Calculated properties

Task: estimate the TM result for a sheet of Mg2Ga2S2Se3 in P-3m1 (1 layer) (remark: doubtful: it includes the strain energy of another functional's geometry).
Answer: formation energy -1.00 eV/atom

Task: estimate the PET-OMat-S (machine-learned potential) result for the (110) surface of Sr₂InSn in Fm-3m (5.6 Å film).
Answer: surface energy 0.41 J/m2